{"compound": "α-quartz silica", "space_group": "P3_221, No. 154", "system": "Zr(Si)-H(i) complex, charge 0, spin 1/2, about C1 symmetry, nucleus: Zr with 4 O at 1.93 to 2.19 Å, part of the defect and with the most spin", "method": "DD-PBE0 on HSE06 geometries", "remark": "this charge is never the stable one", "atomic spin population (Voronoi partitioning) [electrons]": 0.611}
{"compound": "amorphous InGaZnO4 of low density (5.53 g/cm³)", "system": "O atom (bonded to 1 In, 1 Ga and 1 Zn; 2.75 Å from the defect) at an O vacancy holding two H (charge +2; as one H on metal and a hydroxyl; the missing O was bonded to 2 In and 1 Zn; nearest metals In at 2.1 Å, In at 2.1 Å, Zn at 2.6 Å, Zn at 3.6 Å and Zn at 3.6 Å)", "method": "r²SCAN", "remark": "such values missed their lab check; a learned potential made the glass", "NQCC C_Q for ¹⁷O [MHz]": 5.37, "asymmetry parameter of the nuclear quadrupole interaction": 0.45}
{"compound": "unsupported (110) nanosheet comprising 8 cationic layers of m-HfO2 (P21/c)", "system": "3 O replaced by NH on each surface per 38 Å² cell", "method": "r²SCAN+rVV10", "remark": "not checked against measurements; sensitive to the arrangement of H; the k-mesh can miss a band edge", "ionisation potential averaged over the two faces [eV]": 4.69, "mean of the top- and bottom-surface EAs [eV]": 1.29, "calculated band gap Eg (counting any surface states) [eV]": 3.4}
{"compound": "Ru(CH2C(CH)CH2)(C6H6) adsorbed on Ru(0001) precovered with 12.6 O per nm²", "system": "slab cell with a surface area of 1.59 nm²", "method": "rev-vdW-DF2", "shortest Ru-Ru bond length at the adsorbate/surface interface [Å]": 2.66, "nearest surface Ru distance from adsorbate C [Å]": 2.14, "longest Ru-C bond length in the adsorbate [Å]": 2.28, "longest C-C bond length in the adsorbate [Å]": 1.46}